r²SCAN predicts that CdMg4O5 (space group I-4m2) has an energy of formation of -2.5 eV per atom.
SevenNet-0+D3(BJ) (machine-learned potential) gives RbGaGe (space group P63/mmc, #194) an elastic constant C44 of 8.23 GPa, a Poisson's ratio (Hill average) of 0.310, a longitudinal speed of sound in a polycrystal of 3.261 km/s, a transverse speed of sound in a polycrystal of 1.712 km/s and an elastic Debye temperature of 183.7 K.
r²SCAN predicts that SnVAsO6 (space group P312, #149) (remark: not the ground state) has an energy of formation of -1.8 eV per atom.
r²SCAN predicts that Ba2AgP (space group R3m, #160) has a lowest optical phonon at the zone centre (negative if imaginary) of 54.15 cm⁻¹, a mean lattice thermal conductivity at 300 K of 0.821 W/(m K), a lattice thermal conductivity across the c axis at 300 K of 0.896 W/(m K), a lattice thermal conductivity along the c axis at 300 K of 0.670 W/(m K) and a mean lattice thermal conductivity at 300 K with a single isotope of each element of 0.822 W/(m K).
HSE predicts that ZnSnBi2 (space group I-42d) has an energy of formation of 0.0 eV per atom.
HSE06+D3(BJ) gives CaBi2S4 (space group R-3m, #166) a computed band gap of 1.7 eV.
WC predicts that Cs2SrH4 (space group I4/mmm, #139) (remark: without LO-TO splitting) has a top optical phonon of 1104 cm⁻¹.
GGA-PBEsol predicts that Li2GeO3 (space group Cmc21) has an energy of formation of -2.1 eV per atom.
SCAN predicts that ZrZnSb2 (space group Amm2, #38) (on the lattice of ZrAlSb2) has a computed band gap of 0.0 eV.
DD-r2SCANH gives MgCd2HgSe4 (space group I-42m) (-1.2% biaxial strain in the (001) plane) a computed band gap of 1.9 eV.
r²SCAN predicts that NiAuIn (space group Imma, #74) has a lattice constant a of 5.530 Å, a lattice constant b of 6.640 Å, a lattice constant c of 5.980 Å, a density of 11.21 g/cm³ and a mean distance to the nearest neighbour of 2.627 Å.
PBEsol+D3(BJ) gives Sn5Pb4Si (space group R3m, #160) a volume of 34 Å³ per atom.